Simulation summary

amorphous In-Zn oxide (In:Zn = 1:2), Zn atom (with a share of the trapped electrons; neighbours O at 1.90 and 2.05 Å; nearest metal Zn at 2.39 Å; 1.72 Å from the defect) at an O vacancy (charge 0; the missing O was bonded to 1 In and 3 Zn; nearest metals Zn at 1.7 Å, Zn at 1.8 Å, In at 2.2 Å, Zn at 2.7 Å and In at 3.0 Å) by LAK on r2SCAN geometries (remark: such values missed their lab check; a learned potential made the glass; it may ionize in a larger cell; includes a lasting rearrangement of the glass) => ⁶⁷Zn quadrupole coupling constant (C_Q) 39.6 MHz, electric field gradient asymmetry parameter 0.83